[r2SCAN] Nb₄SiC₂ (Cmcm, no. 63): volume = 13.6 Å³ per atom